We ran Boltzmann equation in r²SCAN on alpha-YPS and found that its coherence fraction κC/(κP + κC) at 300 K from r2SCAN BTE calculations is 27.30 % and its average phonon linewidth-to-frequency ratio at 300 K from the Boltzmann transport equation with r2SCAN is 2.16 %.
We ran Boltzmann equation in r²SCAN+rVV10 on MgBe2Te3 (Cc) and found that its coherence fraction κC/(κP + κC) at 300 K from r2SCAN BTE calculations is 1.00 %, its κL,max/κL,min at 300 K (r2SCAN, BTE) is 1.09, its κ_lat along the lowest-conductivity axis (T = 300 K, BTE, r²SCAN) is 14.66 W m-1 K-1, its average phonon linewidth-to-frequency ratio at 300 K from the Boltzmann transport equation with r2SCAN is 0.50 % and its average lattice thermal conductivity at 300 K (r2SCAN+rVV10) is 15.5 W m-1 K-1.
When Sr₄Nb₂O₉ (P6₃/m, #176) is calculated with r²SCANh, the computed Eg^dir is 5.34 eV, the bandgap calculated with spin–orbit coupling (SOC) is 5.25 eV, the ρ is 4.83 g/cm3 and the ΔE vs. competing phases is -6 meV/atom.
When Gd6TeO12 (R-3) is calculated with HSE06, on the structure from r²SCAN, the ion-clamped dielectric constant is 3.84.
When B-type scandium sesquioxide (C2/m, #12) is calculated with r2SCAN meta-GGA, the bulk modulus is 190 GPa. Measurements on Sc2O3 (Ia-3) find a bulk modulus of 154 GPa.
When Hf₄ZrC₄ (I4/m, #87) is calculated with r2SCAN meta-GGA, the bulk modulus is 201 GPa.
We ran Boltzmann equation in PET-MAD, on a structure that the potential relaxed and DFT didn't on lanthanum oxysulphide (P3̄m1, #164) (temperature: 300) and found that its relative coherence contribution to the lattice thermal conductivity at 300 K (BTE, machine-learned potential) is 1.01 %, its τ_4ph⁻¹/τ_tot⁻¹ for heat-carrying phonons at T = 300 K (machine-learned potential, Boltzmann equation) is 4.3 %, its phonon mean-free-path at a normalised accumulated thermal conductivity of 0.5 at 300 K (Peierls–Boltzmann equation, ML interatomic potential) is 67.7 nm, its κph(300 K) along a from Boltzmann transport with a machine-learned force field is 9.86 W m-1 K-1, its phononic thermal conductivity κph parallel to the crystallographic b axis at 300 K from the BTE with a machine learning potential (MLP) is 9.86 W m-1 K-1 and its lattice contribution to the c-axis thermal conductivity at 300 K from Boltzmann transport theory with a machine learning potential (MLP) is 8.10 W m-1 K-1. In the lab, La2O2S (P-3m1) shows a thermal conductivity of 0.05 W/(cm K) (hexagonal, single crystal).
We ran r2SCAN meta-GGA on the (201̄) surface of jeppeite (potassium hexatitanate) (C2/m, #12) and found that its E_surf is 0.76 J m⁻².
When Cu₂Ga₂TeS₃ (C2, #5) is calculated with strained cells' levels (r²SCAN, without spin-orbit coupling), the conduction-band deformation potential is 6.2 eV.
When the (001) surface of Ni₇PdSn₈ (P1̄, #2) (NM calculation) is calculated with r2SCAN meta-GGA, the E_surf is 1.29 J m⁻².
We ran AMSET (on r²SCAN's bands) on MgSiO3 (P-1) and found that its electron mobility (μe) in the PD is 42.0 cm²/Vs and its μp in the photodiode is 0.6 cm²/Vs.
We ran G0W0@r²SCAN on Y₃AgAl₃ (C2/m, #12) and found that its G0W0 quasiparticle lifetime of electrons 2 eV above the Fermi level is 4.0 fs, its G0W0 electron inelastic scattering length at 2 eV is 1.2 nm, its G0W0 electron inelastic scattering length at 5 eV is 0.3 nm, its G0W0 hole lifetime at 2 eV is 2.0 fs and its hole λ_inel (2 eV, G₀W₀) is 0.8 nm.